- Sb2TeSe2 (R3m): r2SCAN with spin–orbit coupling r²SCAN energy gap with spin-orbit interaction 0.22 eV
- Cs2Hf(BO3)2 (R-3m): r2SCAN with spin–orbit coupling r²SCAN energy gap with spin-orbit interaction 4.52 eV